Calculated properties

## hexagonal N6 Ta5 (P6₃/mcm, no. 193), Naᵢ
DFT-r2SCAN results
remark: not checked against measurements; the ideal crystal is unstable in this method
E_sol(Na) vs. bulk Na: 0.36 eV

## interstitial Rh in amorphous Ge₂As₃Se₅, defect charge +2, E_F at mid-gap, mean over cells (lowest-energy site in each)
r2SCAN+rVV10 on r2SCAN geometries results
remark: not checked against measurements; a learned potential made the glass; the guest binds to a flaw of the glass in some cells; charge or spin leaves the guest in some cells; an electronic state is unsure; the glass settled further in some cells
E_sol vs. bulk Rh: 0.73 eV
formation energy with μ_Rh set to the energy of an isolated Rh atom: -5.06 eV

## W_i in a-SiCN:H ([H] = 21 at.%), defect charge +3, E_F at mid-gap, mean over cells (lowest-energy site in each)
r2SCAN+rVV10 on r2SCAN geometries results
remark: not checked against measurements; the glass is a bond-switching model; the guest binds to a flaw of the glass in some cells; the glass settled further in some cells
E_sol vs. bulk W: 4.54 eV
formation energy with μ_W set to the energy of an isolated W atom: -3.81 eV

## MgAl₂O₄ in non-crystalline form, one triplet O2 molecule, at the minimum-energy site of one simulation cell, centre 1.63 Å from the closest atom of the guest-free glass, closest contact O···Mg = 2.37 Å
rev-vdW-DF2 on r2SCAN+rVV10 geometries results
remark: not checked against measurements; a learned potential made the glass; bonds of the glass change; the search can miss sites where the gas takes an electron or reacts
incorporation energy E_inc (free-gas reference, negative means bound): 0.72 eV

## hexagonal N1 Ta1 (P6̄m2, no. 187), Pd_N
PBEsol on r2SCAN geometries results
remark: not checked against measurements
solution energy of Pd relative to bulk Pd and N₂: 10.09 eV

## orthorhombic iridium monosilicide (Pnma, orthorhombic), Bi replacing Ir
DFT-r2SCAN results
remark: not checked against measurements
solution energy of Bi relative to bulk Bi and bulk Ir: 4.33 eV

## interstitial Mn in amorphous InGaZnO₄, defect charge +3, E_F at mid-gap, mean over cells (lowest-energy site in each)
DD-PBE0 on r2SCAN geometries results
remark: not checked against measurements; a learned potential made the glass
formation energy with μ_Mn set to the energy of an isolated Mn atom: -7.17 eV

## In₂O₃ in non-crystalline form, one He atom, at the minimum-energy site of one simulation cell, centre 2.18 Å from the closest atom of the guest-free glass, closest contact He···O = 2.28 Å
r2SCAN on r2SCAN+rVV10 geometries results
remark: not checked against measurements; a learned potential made the glass
incorporation energy E_inc (free-gas reference, negative means bound): 0.55 eV

## trigonal Al3 Ni2 (P3̄m1, no. 164), Sc_Ni
DFT-r2SCAN results
remark: not checked against measurements; may not be converged with the cell's size
solution energy of Sc relative to bulk Sc and bulk Ni: 3.46 eV

## hexagonal B2 Ti1 (P6/mmm, no. 191), Os_B
DFT-r2SCAN results
remark: not checked against measurements; may not be converged with the cell's size
solution energy of Os relative to bulk Os and bulk B: 8.20 eV

## hexagonal B2 Nb1 (P6/mmm, no. 191), Os_B
PBEsol on r2SCAN geometries results
remark: not checked against measurements
solution energy of Os relative to bulk Os and bulk B: 3.91 eV

## TiSi (Pnma), Bi on Ti's site, rich limits set by the pure elements or spontaneous vacancies, ignoring other compounds
PBEsol on r2SCAN geometries results
remark: not checked against measurements
heat of solution of bulk bismuth at the Ti-rich limit: 5.62 eV
heat of solution of bulk bismuth at the Si-rich limit: 3.91 eV